Calculated properties

| compound | symmetry | case | theory | remark | electron affinity [eV] | experiment |
|---|---|---|---|---|---|---|
| chalcopyrite silver thiogallate | I-42d | (110) surface, 6.0 Å thick film | GGA-PBEsol | - | 4.22 | - |
| theta-aluminum oxide | - | (100) surface, 11.6 Å thick film | GGA-PBE | - | 2.61 | Al2O3 (phase not stated): electron affinity 1 eV |
| GaBP2 | P3m1 | (11-20) surface, 7.0 Å thick film | PBE+D4 | - | 4.25 | - |
| Bi5SbSeTe8 | Cm | free-standing 2D crystal, layer number N = 1 | r²SCAN+rVV10 | - | 4.36 | - |
| zincblende magnesium selenide | - | (110) surface, 10.5 Å thick film | GGA-PBEsol | - | 3.53 | - |
| GeZrO4 | Cmmm | (010) surface, 10.0 Å thick film | GGA-PBEsol | - | 6.27 | - |
| rosiaite-type calcium metaantimonate | - | (11-20) surface, 10.6 Å thick film | PBEsol+D3(BJ) | - | 5.25 | - |
| ordered PbS0.8Se0.2 | R-3m | (11-20) surface, 8.4 Å thick film | GGA-PBE | - | 3.32 | - |
| ordered Sc0.5Al0.5N | R3m | (11-20) surface, 6.6 Å thick film | HSE06 | - | 1.97 | - |
| YLuCl6 | C2 | free-standing 2D crystal, layer number N = 1 | HSE06@PBE | - | 2.64 | - |
| ZnSiSb2 | P3m1 | (11-20) surface, 4.3 Å thick film | LDA | - | 4.32 | - |
| 2H-tin disulfide | P-3m1 | free-standing 2D crystal, 5 monolayers | r²SCAN+D3(BJ) | - | 5.19 | SnS2 (P-3m1): electron affinity 4.16 eV (single crystal, 300 K, slight surface contamination, possible band bending, XPS and IPES) |
| AlGaMgO4 | R3m | (11-20) surface, 7.9 Å thick film | MS2 | - | 3.14 | - |
| rutile tin dioxide | P42/mnm | (001) surface, 4.8 Å thick film | GGA-PBEsol | - | 5.71 | SnO2 (P42/mnm): electron affinity 4.8 eV |
| thortveitite-type indium germanate | - | (110) surface, 5.3 Å thick film | HSE06 | - | 5.45 | - |
| tin monosulfide | Pnma | (010) surface, 6.0 Å thick film | LDA | - | 4.45 | SnS (Pnma): electron affinity 3.65 eV (single crystal, 300 K, XPS and IPES) |
| titanium dioxide (anatase) | - | (100) surface, 7.6 Å thick film | HSE06 | - | 4.34 | TiO2 (anatase, I41/amd): electron affinity 4.1 eV (conduction band minimum relative to vacuum) |
| ordered InSe0.5S0.5 | P3m1 | free-standing 2D crystal, layer number N = 1 | vdW-DF-C09 | doubtful | 4.42 | - |
| MoSeTe | P-3m1 | free-standing 2D crystal, 3 monolayers | HSE06@PBE | doubtful | 4.10 | - |
| Mg2ZnO3 | Immm | (001) surface, 4.5 Å film | GGA-PBE | - | 3.51 | - |
| lead(II) chloride | Fm-3m | (110) surface, 4.9 Å thick film | GGA-PBEsol | - | 3.26 | - |
| BiSbSe2Te | - | free-standing 2D crystal | GGA-PBE | - | 4.83 | - |
| antimony(III) telluride | R-3m | free-standing 2D crystal, 3 monolayers | PBE+D3 | - | 3.49 | - |
| ordered BeCd0.5Zn0.5Te1.5Se0.5 | Cm | (010) surface, 8.2 Å thick film | LDA | - | 3.55 | - |
| MgGeN2 | P3m1 | (11-20) surface, 6.5 Å film | HSE06 | - | 3.68 | - |
| Hf2SnS5O | - | free-standing 2D crystal | GGA-PBE | doubtful | 5.18 | - |
| ordered MgSbSe2.5S0.5 | - | free-standing 2D crystal | GGA-PBE | doubtful | 4.95 | - |
| ordered Hg0.8Zn0.2Se | R3m | (11-20) surface, 4.4 Å thick film | GGA-PBE | - | 4.22 | - |
| cinnabar mercury telluride | - | (10-10) surface, 6.9 Å thick film | HSE06@PBE | - | 3.95 | HgTe (F-43m): electron affinity 5.5 eV |
| CdBiO2Cl | P21/m | sheet, 2 layers | PBE+D3(BJ) | - | 4.03 | - |
| rubidium fluoride | Fm-3m | (001) surface, 5.5 Å thick film | LAK | - | 0.43 | - |
| wurtzite gallium phosphide | P63mc | (11-20) surface, 5.8 Å thick film | HSE06@PBE | - | 4.29 | GaP (F-43m): electron affinity 3.75 eV |